indium gallium oxide (amorphous, 1 In per 1 Ga), O atom (neighbours Ga at 1.88 Å (which has 5 O), Ga at 2.05 Å (5 O), In at 2.10 Å (5 O), In at 2.37 Å (6 O)), sample 3, generated by quenching, no defect introduced, smeared by 1 eV, energy axis anchored to the peak position measured for ZnO; r2SCAN with half a core hole (remark: such values missed their lab check; a learned potential made the glass); E_onset (O K-edge, σ = 0.25 Mb) 532.15 eV; E_centroid (O K-edge XAS, 528–548 eV) 539.25 eV; O K-edge XANES peak energy (peak 1 of 3) 534.9 eV; O K-edge XAS peak position (peak 2 of 3) 540.6 eV; photon energy at the 3rd of 3 O K-edge absorption maxima 546.5 eV
amorphous In-Ga-Zn-O (In:Ga:Zn = 2:2:1), O atom (neighbours Ga at 1.92 Å (which has 5 O), Zn at 2.03 Å (5 O), In at 2.14 Å (6 O), In at 2.28 Å (6 O)), sample 1, generated by quenching, no defect introduced, smeared by 1 eV, energy axis anchored to the peak position measured for ZnO; r2SCAN with a full core hole (remark: such values missed their lab check; a learned potential made the glass); E_onset (O K-edge, σ = 0.25 Mb) 531.28 eV; E_centroid (O K-edge XAS, 528–548 eV) 539.07 eV; O K-edge XANES peak energy (peak 1 of 3) 534.2 eV; O K-edge XAS peak position (peak 2 of 3) 539.1 eV; photon energy at the 3rd of 3 O K-edge absorption maxima 541.7 eV